Simulation summary

V4O5(PO4)2 (P1) | r²SCAN+U | net moment 0.21 μB/atom